substitutional Mg on an In site with added H near the amorphous HfO₂/amorphous In₂O₃ interface, 3.0 Å deep in a-In₂O₃, measured from interface 1 by HSE06 (remark: one site in one model; includes a wider rearrangement of the stack; its depth differs with its charge; not checked against measurements) -> reaction energy of passivation with H₂ as the atomic reservoir, EF at midgap of amorphous In₂O₃ (negative if exothermic) -2.81 eV
Si dangling bond (backed by two Si and one O) with added H near the interface of HfO2/SiO2 on Si(001), 0.6 Å into the silicon from its upper (001) interface with SiO₂ (interface 1) by r2SCAN (remark: one site in one model; a lower structure may be missing; the same calculation in HSE06 missed its lab check) -> defect passivation energy with chemical potentials set by H₂ molecules (Fermi energy at Si midgap, negative if exothermic) -1.22 eV
N dangling bond (backed by two Si) with added H near the interface of SiO2 on Si3N4, 4.4 Å deep in a-Si₃N₄, measured from interface 1 by HISS (remark: one site in one model; a lower structure may be missing; not checked against measurements) -> reaction energy of passivation with H₂ as the atomic reservoir, EF at midgap of amorphous Si₃N₄ (negative if exothermic) -1.91 eV
O vacancy decorated with 2 H atoms near the amorphous HfO₂/amorphous In₃GaZn₂O₈ interface, 6.4 Å deep in a-In₃GaZn₂O₈, measured from interface 1 by r2SCAN (remark: one site in one model; a lower structure may be missing; the passivant doesn't stay bonded at the defect; not checked against measurements) -> reaction energy of passivation with H₂ as the atomic reservoir, EF at midgap of amorphous In₃GaZn₂O₈ (negative if exothermic) -2.06 eV